First-principles data

[r2SCAN] yttrium iron boride (YFe5B2) in Immm: hyperbolic bandwidth = 0.00 eV, mean interband ε″ (800–2500 nm) = 37
[r2SCAN] MnPd12Au3 in P4/mmm: theoretical band gap in the presence of spin-orbit coupling = 0.00 eV